DFT results

BEEF-vdW on rescaled rev-vdW-DF2 geometries run on a layer of atomic F on the Si-terminated C54-TiSi2(111) surface, axes a < b < c, 10.3 F atoms/nm² (remark: the same calculation in rev-vdW-DF2 missed its lab check on pure metals; the clean surface is partly reconstructed; the layer reconstructs the surface, and other reconstructions may be lower) finished: mean adsorption energy per F atom (F taken from gaseous HF minus ½ H2, negative if exothermic) = -1.28 eV
r2SCAN+rVV10 on rescaled rev-vdW-DF2 geometries run on layer of atomic F on the Ru(0001) surface, 10.5 F atoms/nm² (remark: the same calculation in rev-vdW-DF2 missed its lab check on pure metals) finished: mean adsorption energy per F atom (F taken from gaseous HF minus ½ H2, negative if exothermic) = -0.42 eV
rev-vdW-DF2 run on layer of atomic F on the Mo(110) surface, 5.3 F atoms/nm² (remark: this method missed its lab check on pure metals) finished: mean adsorption energy per F atom (F taken from gaseous HF minus ½ H2, negative if exothermic) = -1.41 eV